Calculated properties

r2SCAN+rVV10 run on bare (110) face of GaP, reaction PH3(g) → PH2* + H* (dissociative adsorption; PH2 goes to the Ga atom and H to the P atom) at two bonded surface atoms (bare Ga and bare P), simulation cell of area 1.25 nm² finished: newly formed P–Ga bond distance in the final state = 2.33 Å, newly formed H–P bond distance in the final state = 1.42 Å